Calculated properties

CdCu$_{2}$S$_{2}$Se$_{2}$Si [#42], at 600 K
functional: r2SCAN
lattice thermal conductivity κ$_{L}$: 1.5 W/(m·K)
κ$_{L}$ (isotopically pure): 1.5 W/(m·K)
lattice thermal conductivity at a grain size of 100 nm: 1.0 W/(m·K)
lattice thermal diffusivity α$_{L}$: 0.78 mm²/s
heat capacity at constant volume (C$_{v}$): 1.95 MJ/(m³ K)
heat-capacity-weighted phonon–phonon linewidth in per cent of frequency: 6.9